{"compound": "amorphous InGaZnO₄", "system": "O atom (bonded to 2 In and 1 Ga; 3.38 Å from the defect) at an O vacancy (charge 0; the missing O was bonded to 1 In and 3 Zn; nearest metals Zn at 1.7 Å, Zn at 1.9 Å, In at 2.0 Å, Zn at 2.5 Å and Ga at 3.5 Å)", "method": "LAK on r2SCAN geometries", "remark": "such values missed their lab check; a learned potential made the glass; it may ionize in a larger cell; the sign means little, as η is near 1", "oxygen-17 quadrupolar coupling C_Q [MHz]": 3.25}